DFT results

Compound & Symmetry & Theory & Remark & Highest Γ-point phonon frequency [cm-1] \\
\hline
C10H10F6IN2P & C2/m, no. 12 & rVV10 & without LO-TO splitting & 3164 \\
ordered YTe0.5S0.5 & P6_3/mmc, no. 194 & HSE06 hybrid DFT & without LO-TO splitting & 318 \\